Simulation summary

formula, space group, theory, result
MnBe3, P63/mmc, r2SCAN, ρ 3.78 g cm⁻³; energy above the lowest-energy combination of other phases 73 meV/atom; cohesive energy per atom 3.76 eV/atom; N(EF) 0.29 per eV per atom
BaSeF, C2/m, r²SCAN+rVV10, ΔEf -2.92 eV/atom
GaVWO7, "Pm, #6", PBE, total magnetic moment per atom 0.00 μ_B/atom
KNaCdTe2, "P-4m2, #115", HSEsol, total magnetic moment per atom 0.00 μ_B/atom